DFT results

formula, symmetry, system, experiment, theory, result
Ba₃Ga₂Ge₄, No. 189, -, -, r2SCAN, density 5.60 g/cm³; energy above competing phases 10 meV/atom; cohesive energy 3.67 eV/atom; states at Fermi level 0.30 per eV per atom
Sc₄As₃Te, No. 65, -, -, r2SCAN, density 5.10 g/cm³; energy above competing phases 36 meV/atom; cohesive energy 4.92 eV/atom; states at Fermi level 0.27 per eV per atom
Mg2Ni3Cd3, P4/mmm, -, -, PBEsol, density 7.46 g/cm³; energy above competing phases 87 meV/atom; states at Fermi level 0.49 per eV per atom
Zn3InAlO6, R3m, -, -, r2SCAN, density 5.73 g/cm³; energy above competing phases 33 meV/atom; cohesive energy 4.55 eV/atom
CdTe2, Pnnm, -, -, r2SCAN+rVV10, density 6.40 g/cm³; energy above competing phases 85 meV/atom; cohesive energy 2.35 eV/atom
Li₅Si₂B₁₂, No. 63, no spin, -, r2SCAN, density 1.82 g/cm³; cohesive energy 5.02 eV/atom; states at Fermi level 0.062 per eV per atom
perovskite manganese metastannate, No. 62, -, -, r2SCAN+U, density 6.41 g/cm³; energy above competing phases 28 meV/atom
V₂B₂N₂(BF₄)F₃, No. 149, -, -, r2SCAN+U+rVV10, density 2.73 g/cm³; energy above competing phases 33 meV/atom
PbZrO3, Imma, -, PbZrO3 (Pbam): density = 8.3 g/cm³, r2SCAN, density 8.13 g/cm³; energy above competing phases 47 meV/atom; cohesive energy 6.10 eV/atom
Mn₂Al₃Ge, No. 5, -, -, r2SCAN, density 5.13 g/cm³; energy above competing phases 88 meV/atom; cohesive energy 3.67 eV/atom; states at Fermi level 0.37 per eV per atom
TlCuZn₂As₂S₆, No. 23, -, -, r2SCAN, density 4.66 g/cm³; cohesive energy 3.21 eV/atom
La2AlI3, P21/c, -, -, r2SCAN, density 5.10 g/cm³; energy above competing phases 39 meV/atom; cohesive energy 3.91 eV/atom; states at Fermi level 0.34 per eV per atom
Cd₄TeS₃, No. 115, -, -, r2SCAN, density 5.07 g/cm³; cohesive energy 2.64 eV/atom
ZrCuBi, P4/nmm, -, -, rev-vdW-DF2, density 9.31 g/cm³; energy above competing phases 234 meV/atom; states at Fermi level 0.57 per eV per atom
anti-K2NiF4-type Ba₄Bi₂O, -, -, -, r2SCAN+rVV10, density 6.32 g/cm³; energy above competing phases -56 meV/atom; cohesive energy 4.12 eV/atom
Mg₄InAsSe₄, No. 160, -, -, r2SCAN, density 3.72 g/cm³; energy above competing phases 28 meV/atom; cohesive energy 3.45 eV/atom
Cu₂ZnTi₂Ta₂O₁₂, No. 1, -, -, r2SCAN+U, density 6.65 g/cm³; energy above competing phases 78 meV/atom
Ba₂Ge, No. 225, -, -, r2SCAN, density 4.47 g/cm³; energy above competing phases 37 meV/atom; cohesive energy 3.25 eV/atom
SrHfV₂MoO₁₁, No. 9, -, -, r2SCAN, density 4.47 g/cm³; energy above competing phases 44 meV/atom; cohesive energy 6.22 eV/atom
CaMnNI, No. 59, -, -, r2SCAN, density 4.52 g/cm³; energy above competing phases 97 meV/atom; cohesive energy 3.94 eV/atom
Pd₃Zn, No. 123, -, -, LDA, density 11.66 g/cm³; energy above competing phases 17 meV/atom; states at Fermi level 0.57 per eV per atom
CdZnSb₂, No. 29, -, -, r2SCAN, density 6.53 g/cm³; cohesive energy 1.99 eV/atom
Li₆SnGeSb₆Te₁₄, No. 146, -, -, r2SCAN, density 5.57 g/cm³; energy above competing phases 23 meV/atom; cohesive energy 2.73 eV/atom
Gd₆CoTe₂, No. 189, -, -, r2SCAN, density 8.45 g/cm³; energy above competing phases 29 meV/atom; cohesive energy 4.43 eV/atom; states at Fermi level 0.83 per eV per atom